Calculated properties

| formula | system | functional | remark | C_Q(⁶⁷Zn) [MHz] |
|---|---|---|---|---|
| low-density non-crystalline InGaZnO$_4$ (mass density 5.53 g/cm³) | Zn atom (bonded to 3 O and 1 H; to 4 O without the defect; 1.71 Å from the defect) at interstitial H (charge -1; as H on metal; nearest metals Zn at 1.6 Å, Zn at 1.7 Å, Zn at 2.5 Å, Zn at 2.9 Å and Zn at 3.1 Å) | HSE06 on r2SCAN geometries | such values missed their lab check; a learned potential made the glass; usually not the lowest form at this charge; includes a lasting rearrangement of the glass | 14.3 |